N substituting for O (2-fold site) in VO2 [Pnma] (1 in 16) was studied in PBEsol, where its lattice constant a equals 5.820 Å, its lattice constant b equals 3.775 Å, its lattice constant c equals 8.462 Å, its mean distance from the doped site to its 2 nearest neighbours equals 1.725 Å and its change in volume per atom equals -0.342 %.
A (112̄0) slab of Cd₂AsCl [P3m1] (8.8 Å film) was studied in PBEsol, where its ionization potential equals 5.2 eV.
Within PBEsol, a (010) slab of HfZr₂CN₂ [Imm2] (6.9 Å film) is found to have a surface energy of 1.7 J/m².
In experiments on NaBr (Fm-3m), a = 5.977 Å (NaCl structure, 299 K) and the density is 3.211 g/cm³. Within PBE, rock-salt NaBr [Fm-3m] is found to have a lattice constant a of 6.021 Å, a density of 3.131 g/cm³, a mean distance to the nearest neighbour of 3.011 Å and a mean distance from Br to its 6 nearest neighbours of 3.011 Å.